Simulation summary

When HfNbAsP (space group P63mc) is calculated with HSE (remark: doubtful: it includes the strain energy of another functional's geometry), the formation energy is -1.08 eV/atom.